mBJ predicts that Ca4TiN4 (space group P-1, No. 2) has a calculated minimum direct gap minus fundamental gap with the modified Becke–Johnson potential of 0.00 eV.
mBJ gives Ba3La2Ti2Nb2O15 (space group P-3m1, No. 164) a calculated minimum direct gap minus fundamental gap with the modified Becke–Johnson potential of 0.01 eV.
mBJ predicts that ZnBeSi2N4 (space group P21, No. 4) has a calculated minimum direct gap minus fundamental gap with the modified Becke–Johnson potential of 0.20 eV.
mBJ gives BaTa6O16 (space group Amm2, No. 38) a calculated minimum direct gap minus fundamental gap with the modified Becke–Johnson potential of 0.62 eV.